compound & space group & case & method & remark & result \\
\hline
monoclinic Cs$_{2}$TiCl$_{4}$ & C2/c & - & r2SCAN+U & - & density 3.27 g/cm³; energy above competing phases 7 meV/atom \\
orthorhombic Mg$_{7}$Zn$_{10}$As$_{2}$Te$_{14}$ & Fmm2 & - & r2SCAN meta-GGA & - & net magnetic moment 0.00 μB/atom \\
rhombohedral TlIn$_{5}$Hf$_{2}$(BO$_{3}$)$_{8}$ & R$\bar{3}$ & - & r2SCAN meta-GGA & - & bulk modulus 122 GPa \\
monoclinic La$_{11}$AgTa$_{4}$O$_{28}$ & P2/m & - & r2SCANh & - & theoretical band gap 1.57 eV \\
orthorhombic Ba$_{3}$TaF$_{11}$ & Cmc2$_{1}$ & element: F, temperature: 800, vacancies: 0 & PET-MAD corrected by r2SCAN+rVV10, by classical dynamics & from a line fitted to a curved Arrhenius plot & activation energy of F's diffusion in the perfect crystal, in dynamics under a potential corrected by DFT 0.85 eV \\
monoclinic YAl$_{3}$N$_{4}$ & Cm & - & HSE06 hybrid DFT & - & theoretical band gap 3.72 eV \\
orthorhombic Cs$_{2}$GeAs$_{2}$ & Ibam & - & HSE06 hybrid DFT & - & theoretical band gap 1.55 eV \\
rhombohedral KNaNbSbO$_{6}$ & R3 & - & r2SCAN meta-GGA & - & volume 12.3 Å³/atom \\
(110)-oriented orthorhombic FeCo$_{2}$B surface & Pnma & - & r2SCAN meta-GGA & - & work function 4.87 eV \\
orthorhombic InGaO$_{3}$ & Pna2$_{1}$ & - & DFT-LDA & - & formation energy -2.00 eV/atom \\
(010)-oriented orthorhombic La$_{2}$BC surface & Cmcm & - & r2SCAN meta-GGA & - & work function 2.27 eV \\
monoclinic Na$_{2}$ZrSnTe$_{4}$ & P2/c & - & r2SCAN+rVV10 & - & shear modulus 21 GPa; Young's modulus 51 GPa \\
tetragonal Pd$_{4}$Pt$_{4}$Ga & I4/mmm & - & r2SCAN meta-GGA & - & density 15.74 g/cm³; energy above competing phases 32 meV/atom; cohesive energy 4.87 eV/atom; states at Fermi level 1.11 per eV per atom \\
(100)-oriented monoclinic RhSnBr$_{5}$ surface & P2$_{1}$ & - & r2SCAN meta-GGA & - & surface energy 0.03 J/m2 \\
orthorhombic CaYNiGa$_{3}$ & Pmmn & - & r2SCAN meta-GGA & - & shear modulus 37 GPa; Young's modulus 93 GPa \\
(100)-oriented monoclinic CuPd(HCO$_{3}$)(NO$_{3}$)$_{3}$ surface & P2$_{1}$ & - & r2SCAN+U+rVV10 & - & surface energy 0.12 J/m2 \\
trigonal Cr$_{3}$C$_{6}$Te$_{4}$ & P$\bar{3}$m1 & - & r2SCAN meta-GGA & - & density 4.81 g/cm³; energy above competing phases 54 meV/atom; cohesive energy 5.21 eV/atom; states at Fermi level 0.18 per eV per atom \\
(11$\bar{2}$2)-oriented trigonal BaMnO$_{2}$ surface & P3$_{1}$21 & - & r2SCAN meta-GGA & - & surface energy 0.93 J/m2 \\
orthorhombic LuNiSn & Pnma & - & r2SCAN meta-GGA & - & density 10.16 g/cm³; energy above competing phases -47 meV/atom; cohesive energy 4.74 eV/atom; states at Fermi level 0.45 per eV per atom \\
(010)-oriented orthorhombic Y$_{3}$Ge$_{4}$ surface & Cmcm & - & r2SCAN+rVV10 & - & work function 3.25 eV \\
monoclinic LiSrCaMg$_{2}$AlN$_{4}$ & P2/m & - & r2SCAN+U ΔSCF, scaled to measurement & - & estimated energy of Ce³⁺'s lowest 4f-5d absorption 1.62 eV \\
rhombohedral InGa$_{3}$(BO$_{3}$)$_{4}$ & R$\bar{3}$ & - & r2SCAN+rVV10 & - & mean electron effective mass 0.54 m_e \\
orthorhombic Al$_{6}$As$_{4}$S$_{3}$ & Cmc2$_{1}$ & - & r2SCAN+rVV10 & - & bulk modulus 54 GPa \\
tetragonal In$_{2}$Zr$_{9}$N$_{9}$ & I4/mmm & - & r2SCAN meta-GGA & - & volume 13.8 Å³/atom \\
monoclinic Ca$_{7}$Ag$_{24}$BeF$_{48}$ & Cm & - & r2SCAN meta-GGA & - & density 5.08 g/cm³; energy above competing phases 69 meV/atom; cohesive energy 3.67 eV/atom \\
(107)-oriented tetragonal Ta$_{2}$NbRe$_{2}$ surface & I4/mmm & - & r2SCAN meta-GGA & - & surface energy 3.28 J/m2 \\
cubic SrLaCrGeO$_{6}$ & F$\bar{4}$3m & - & HSE06 hybrid DFT & - & theoretical least direct gap 3.65 eV \\
tetragonal MgCoAlO$_{4}$ & P4$_{1}$22 & - & HSE06 hybrid DFT & - & theoretical least direct gap 4.70 eV \\
Ba3In8Al6Si6O35F2 & C2 & - & r2SCAN meta-GGA & - & density 4.51 g/cm³; energy above competing phases 32 meV/atom; cohesive energy 5.73 eV/atom \\
LuZrBe2Si2 & P-3m1 & - & r2SCAN meta-GGA & - & mean energy of a set of vacancies 2.69 eV \\
BaLaHfTaO4N2 & Cmc21 & - & r2SCAN+rVV10 & - & bulk modulus 143 GPa \\
cubic Ru$_{13}$Ir$_{14}$ & Fm$\bar{3}$m & - & r2SCAN meta-GGA & - & volume 13.9 Å³/atom \\